Simulation summary

Compound  System  Method  Remark  Mean length of the stretching bonds [Å]
a-SiO2 terminated by OH at an areal density of 4.1 nm⁻²  band of the Mo-Cl stretch of Cl bonded to Mo (one mode per cell) at the reacting site after the step O-H* + O-MoCl4* → (O)2MoCl3* + HCl (earlier: MoCl5 binds at O-H and loses Cl as HCl), 1.5 nm² supercell  rev-vdW-DF2  one small patch, and a learned potential made the glass; another conformer than in r2SCAN+rVV10; the product may have lower forms  2.298